Calculated properties

compound  system  functional  remark  ⁷¹Ga C_Q [MHz]  η_Q
amorphous InGaZnO4 cooled from the melt at 3 K/ps  Ga atom (bonded to 4 O; 3.90 Å from the defect) at interstitial H (charge -1; as a hydroxyl; nearest metals Ga at 2.5 Å, Zn at 2.5 Å, In at 2.6 Å, In at 2.6 Å and Zn at 3.3 Å)  r²SCAN  such values missed their lab check; a learned potential made the glass; it may ionize in a larger cell; metals trap two of the electrons, and in HSE06 such forms are almost never as stable as charge +1  18.0  0.83